Within DFT-PBE, delta-molybdenum mononitride (space group P6₃mc) (+2% uniaxial strain along [0001]) is found to have a density of electronic states g(E) within roughly 0.4 eV on either side of the Fermi level of 0.433 states/eV per atom and a uniaxial stress (+ tensile, − compressive) of 11.76 GPa.
Within DFT-PBE, VWO4 (space group Pmn21) (on the lattice of NbWO4) is found to have a density of electronic states g(E) within roughly 0.4 eV on either side of the Fermi level of 0.407 states/eV per atom and a spin polarization around the Fermi energy of 42.85 %.